Simulation summary

| formula | symmetry | method | remark | spontaneous polarisation [μC/cm²] | switching barrier upper bound [meV/atom] | polar well depth upper bound [meV/atom] | ideal switching field upper bound [MV/cm] | non-polar reference's energy above the crystal [meV/atom] |
|---|---|---|---|---|---|---|---|---|
| InTmBa2Se5 | Cmc21 | r2SCAN+rVV10 | 4f levels left out | 28.0 | 154 | 154 | 72.2 | 154 |
| MgLaON | Pmc21 | r²SCAN | - | 54.3 | 67.3 | 67.3 | 18.9 | 67.3 |
| ScAg5F8 | C2 | r²SCAN | - | 5.5 | 29.2 | -13.0 | 176 | -9.6 |
| rubidium germanium bromide | R3m | r2SCAN+rVV10 | - | 19.1 | 5.5 | 5.5 | 2.2 | 5.5 |